Calculated properties

At the r2SCAN+rVV10 level, Br substituting for Te (site 1 of 4) in Sn5Te7 [P-3m1] (1 in 21) shows a lattice parameter along the a axis of 4.280 Å, a c-axis lattice parameter of 24.14 Å, an average distance from the dopant site to its 6 nearest neighbors of 3.241 Å and a relative variation of the volume per atom of 0.561 %.
At the DFT (r2SCAN) level, a neutral O vacancy (site 1 of 4) in HfGe3O8 [P2/m] (48-atom cell, from the pure elements) shows a formation enthalpy of 5.14 eV.
According to DFT-PBEsol, the (110) surface of Rh5Cu [P4/mmm] (7.6 Å film) has an E_vac − EF of 5.17 eV.
At the hybrid DFT (HSE06) level, Ga₂SSeTe (010) [Cc] (10.3 Å slab) shows a computed direct band gap of 1.847 eV.
At the SevenNet-0 (machine-learned potential) level, LaYO₃ (101̄1) [P6/mmm] (12.1 Å slab) shows a surface formation energy of 0.57 J/m².
According to DFT-PBEsol, a (101̄1)-oriented film of Ta₇Cr₆ (thickness ≈ 8 Å) has a density of states within about 0.2 eV of the Fermi energy of 1.172 states/eV per atom.
At the DFT-PBEsol level, Y2Co2Zn [Immm] shows a mean atomic volume of 17.5 Å3/atom.
At the DFT (r2SCAN) level, the Ge(Pt) defect (site 1 of 2) in D0c Pt₃Al (dopant: Ge, 4.17%) (remark: doubtful: the cell's symmetry or starting geometry may have kept it from a lower structure) shows a lattice parameter along the a axis of 5.527 Å, a c-axis lattice parameter of 7.705 Å, an average distance from the dopant site to its 12 nearest neighbors of 2.749 Å and a relative variation of the volume per atom of -0.286 %.
At the DFT (r2SCAN) level, the In(Mg) defect (14-fold site) in Mg₂Au₄AgZn [P4/mmm] (substituted fraction x = 1/8) shows a substitution energy of 0.77 eV.
According to MACE-MPA-0 (machine-learned potential), Ba₂SrPb₂Nb₄O₁₅ [P3m1] has a highest zone-center phonon frequency of the computed cell of 822.7 1/cm.
Measurements on BaF2 (Fm-3m) find a smallest direct gap of 11.0 eV (fluorite, single crystal, Γ15-Γ1 interband transition, above exciton peak, reflection spectra). According to PBEsol+D3, frankdicksonite (BaF₂) has a computed direct band gap of 6.968 eV.
According to hybrid DFT (HSE06), O substituting for N (site 2 of 2) in MgSc3N [P1] (1 in 6) has a density of states within about 0.4 eV of the Fermi energy of 0.595 states/eV per atom.
According to RPA@r2SCAN, LaCuSO [R3m] (remark: doubtful: it includes the strain energy of another functional's geometry) has an excess enthalpy over a mechanical mixture of R3̄m LaCuO₂ and R3̄m LaCuS₂ of 39.19 meV atom⁻¹.
At the r2SCAN+rVV10 level, the Ga(Sn) defect (site 1 of 2) in HfSn₂Pt₂S₁₀ [P3m1] (substituted fraction x = 1/6) shows a substitution energy of 0.54 eV.
According to DFT (r2SCAN), Ta₂NbWC₂ [P3m1] has a lattice parameter along the a axis of 3.102 Å, a c-axis lattice parameter of 9.724 Å, a mass density of 13.58 g/cm³, a mean nearest-neighbor separation of 2.166 Å and a shortest nearest-neighbor distance of 2.135 Å.
According to hybrid DFT (HSE06), Sc substituting for Y in Y3Rh2NiIn3 [P31m] (1 in 9) (remark: doubtful: it includes the strain energy of another functional's geometry) has a substitution energy of 0.23 eV.